First-principles data

CaMg$_{2}$Rh (#62), (010) facet, 3.9 Å film by r2SCAN => computed bandgap energy 0.00 eV
Ir$_{3}$Ni$_{5}$Si$_{8}$ (#8), neutral nickel monovacancy (next to 2 Ir, 2 Ni and 6 Si), 32-atom cell by LDA => average DOS within approximately ±0.4 eV of the Fermi level 0.266 states/eV per atom
TiTa$_{2}$WN$_{4}$ (#156) by PBEsol => bulk elastic modulus 348 GPa
Y$_{2}$SiGeO$_{7}$ (#78) by HSE06 => mass per unit volume 4.680 g cm⁻³, mean distance to the closest neighbouring atom 1.778 Å, a-axis lattice constant 6.725 Å, cell length c 12.26 Å, average distance from Ge to its 4 nearest neighbors 1.752 Å, average distance from Si to its 4 nearest neighbors 1.638 Å